Relaxed structures from a DFT study of these cases:
- an inhibitor layer of CF3C2H4SH (bound by CF3C2H4SH → C3H4SF3* + ½ H2) on bare TiN(100)
- a full inhibitor layer of CF3C2H4SH (bound by CF3C2H4SH → C3H4SF3* + ½ H2) on bare TiN(100)

They can include metastable forms and reference structures, such as a clean host or a free molecule. Learned potentials proposed many of the starting structures, and made any amorphous part.

A slab (C27F27H36N80S9Ti80), relaxed in r2SCAN+rVV10 with the first 80 atoms held:
259
Lattice="13.3585 0 0 0 13.3585 0 0 0 25" pbc="T T F"
N 0 0 6
N 6.679 0 6
Ti 4.676 0.668 6
Ti 11.355 0.668 6
N 2.672 1.336 6
N 9.351 1.336 6
Ti 0.668 2.004 6
Ti 7.347 2.004 6
N 5.343 2.672 6
N 12.023 2.672 6
Ti 3.34 3.34 6
Ti 10.019 3.34 6
N 1.336 4.008 6
N 8.015 4.008 6
Ti 6.011 4.676 6
Ti 12.691 4.676 6
N 4.008 5.343 6
N 10.687 5.343 6
Ti 2.004 6.011 6
Ti 8.683 6.011 6
N 0 6.679 6
N 6.679 6.679 6
Ti 4.676 7.347 6
Ti 11.355 7.347 6
N 2.672 8.015 6
N 9.351 8.015 6
Ti 0.668 8.683 6
Ti 7.347 8.683 6
N 5.343 9.351 6
N 12.023 9.351 6
Ti 3.34 10.019 6
Ti 10.019 10.019 6
N 1.336 10.687 6
N 8.015 10.687 6
Ti 6.011 11.355 6
Ti 12.691 11.355 6
N 4.008 12.023 6
N 10.687 12.023 6
Ti 2.004 12.691 6
Ti 8.683 12.691 6
Ti 0 0 8.112
Ti 6.679 0 8.112
N 4.676 0.668 8.112
N 11.355 0.668 8.112
Ti 2.672 1.336 8.112
Ti 9.351 1.336 8.112
N 0.668 2.004 8.112
N 7.347 2.004 8.112
Ti 5.343 2.672 8.112
Ti 12.023 2.672 8.112
N 3.34 3.34 8.112
N 10.019 3.34 8.112
Ti 1.336 4.008 8.112
Ti 8.015 4.008 8.112
N 6.011 4.676 8.112
N 12.691 4.676 8.112
Ti 4.008 5.343 8.112
Ti 10.687 5.343 8.112
N 2.004 6.011 8.112
N 8.683 6.011 8.112
Ti 0 6.679 8.112
Ti 6.679 6.679 8.112
N 4.676 7.347 8.112
N 11.355 7.347 8.112
Ti 2.672 8.015 8.112
Ti 9.351 8.015 8.112
N 0.668 8.683 8.112
N 7.347 8.683 8.112
Ti 5.343 9.351 8.112
Ti 12.023 9.351 8.112
N 3.34 10.019 8.112
N 10.019 10.019 8.112
Ti 1.336 10.687 8.112
Ti 8.015 10.687 8.112
N 6.011 11.355 8.112
N 12.691 11.355 8.112
Ti 4.008 12.023 8.112
Ti 10.687 12.023 8.112
N 2.004 12.691 8.112
N 8.683 12.691 8.112
Ti 4.668 0.68 10.234
Ti 11.366 0.664 10.235
Ti 0.659 2.018 10.232
Ti 7.348 1.99 10.224
Ti 3.332 3.327 10.233
Ti 10.003 3.334 10.22
Ti 5.998 4.686 10.233
Ti 12.701 4.654 10.239
N 10.689 5.346 10.24
Ti 2.015 6.022 10.219
Ti 8.669 6.005 10.21
N 13.355 6.678 10.24
Ti 4.689 7.342 10.22
Ti 11.344 7.371 10.227
Ti 0.682 8.691 10.211
Ti 7.353 8.696 10.241
Ti 3.339 10.035 10.233
Ti 10.028 10.004 10.229
Ti 6.02 11.341 10.224
Ti 12.681 11.361 10.24
Ti 2.007 12.679 10.225
Ti 8.68 12.704 10.238
N 0.007 0.005 10.273
N 2.66 1.332 10.27
N 9.359 1.337 10.269
N 5.346 2.678 10.268
N 12.013 2.671 10.267
N 1.34 4.015 10.264
N 7.998 4.002 10.259
N 4 5.338 10.266
N 6.685 6.686 10.268
N 2.687 8.025 10.261
N 9.345 8.01 10.269
N 5.34 9.348 10.268
N 12.033 9.356 10.273
N 1.329 10.688 10.266
N 8.029 10.692 10.273
N 4.017 12.029 10.269
N 10.679 12.02 10.271
N 6.67 13.353 10.267
Ti 10.689 5.345 12.229
N 8.698 5.949 12.235
Ti 13.352 6.673 12.233
N 4.706 7.291 12.248
N 0.71 8.629 12.236
N 11.381 0.613 12.285
N 4.637 0.731 12.294
N 7.372 1.945 12.261
N 0.628 2.074 12.292
N 3.367 3.284 12.284
N 9.968 3.401 12.261
N 5.973 4.743 12.286
N 1.983 6.082 12.252
N 7.322 8.743 12.309
N 10.057 9.948 12.273
N 3.311 10.08 12.301
N 6.045 11.294 12.255
N 12.659 11.415 12.303
N 2.034 12.63 12.255
N 8.648 12.759 12.287
Ti 0.019 0.006 12.377
Ti 2.65 1.32 12.374
Ti 9.384 1.355 12.369
Ti 5.357 2.68 12.371
Ti 12.006 2.681 12.38
Ti 1.342 4.014 12.373
Ti 7.973 3.986 12.363
N 12.686 4.682 12.429
Ti 3.972 5.334 12.358
Ti 6.716 6.691 12.373
N 11.358 7.345 12.383
Ti 2.713 8.038 12.36
Ti 9.347 7.993 12.39
Ti 5.33 9.334 12.381
Ti 12.052 9.345 12.382
Ti 1.313 10.671 12.379
Ti 8.047 10.691 12.374
Ti 4.031 12.026 12.372
Ti 10.671 12.01 12.38
Ti 6.659 13.345 12.372
S 1.485 0.405 14.52
S 10.858 1.913 14.528
S 6.777 3.122 14.507
S 2.629 4.502 14.519
S 8.26 7.088 14.519
S 4.187 8.411 14.522
S 0.169 9.749 14.508
S 9.508 11.194 14.522
S 5.488 12.443 14.51
H 1.405 6.558 14.689
H 9.636 3.954 14.977
H 5.525 5.107 15.089
H 8.232 13.167 15.09
H 4.132 0.955 15.199
H 0.117 2.249 15.212
H 7.142 9.106 15.239
H 2.926 10.341 15.243
H 12.202 11.642 15.19
F 12.293 6.738 15.269
C 1.708 5.784 15.407
H 0.002 4.445 15.486
C 10.279 3.293 15.568
C 6.151 4.4 15.642
C 8.926 12.517 15.631
C 4.881 0.329 15.691
C 0.879 1.644 15.707
C 7.768 8.355 15.731
C 3.611 9.643 15.732
C 12.895 10.967 15.698
H 11.15 3.86 15.889
H 9.794 13.109 15.911
H 5.726 0.954 15.965
H 1.715 2.286 15.974
H 7.018 4.939 16.021
H 0.386 11.549 16.048
C 0.498 5.188 16.116
H 2.381 6.256 16.118
H 8.683 8.846 16.066
H 4.485 10.197 16.066
H 8.556 2.341 16.419
H 4.459 3.281 16.38
C 12.828 6.235 16.424
H 1.992 8.479 16.548
H 11.297 9.748 16.485
H 7.301 11.446 16.544
H 12.746 0.406 16.647
H 6.062 7.329 16.575
H 3.367 12.461 16.607
C 9.511 2.738 16.76
C 5.365 3.746 16.768
C 12.205 10.24 16.844
C 8.249 11.895 16.842
C 0.292 0.947 16.924
C 7.035 7.705 16.895
C 2.925 8.929 16.889
C 4.28 12.98 16.899
H 0.784 4.699 17.048
F 11.804 5.77 17.145
F 13.35 7.277 17.099
H 10.059 1.928 17.243
H 5.957 2.98 17.273
F 8.874 4.963 17.298
F 4.271 5.787 17.291
H 7.608 6.873 17.303
H 3.559 8.14 17.3
H 12.852 9.479 17.277
H 8.864 11.113 17.289
H 4.967 12.244 17.321
H 0.993 0.235 17.364
F 7.322 0.629 17.445
F 3.216 1.629 17.542
F 12.416 2.865 17.528
F 11.212 12.286 17.497
F 6.123 9.767 17.621
F 1.896 10.937 17.602
C 9.218 3.759 17.833
C 4.944 4.725 17.829
C 7.947 12.884 17.937
C 3.911 0.564 18.015
C 13.257 1.911 18.011
C 6.803 8.663 18.03
C 2.576 9.843 18.033
C 11.812 11.162 17.967
F 0.941 2.576 18.539
F 5.988 5.243 18.495
F 8.188 3.363 18.602
F 10.253 3.992 18.646
F 7.959 9.104 18.566
F 9.041 13.333 18.571
F 4.972 1.064 18.664
F 4.124 4.169 18.726
F 3.652 10.299 18.689
F 12.857 11.571 18.699
F 10.937 10.576 18.802
F 1.788 9.223 18.926
F 7.136 12.352 18.863
F 3.129 13.323 18.927
F 12.618 1.297 19.012
F 6.085 8.11 19.014
